GGA-PBE gives B4EuRu4 (P4_2/n) a bulk modulus of 217 GPa.
GGA-PBE predicts that HfMo2Ta (Fm-3m) has a bulk modulus of 194 GPa.
r2SCAN meta-GGA gives C5ScV4 (R-3m) a bulk modulus of 284 GPa.
r2SCAN meta-GGA gives Al2Cr3Fe3O12 (R3) a bulk modulus of 229 GPa.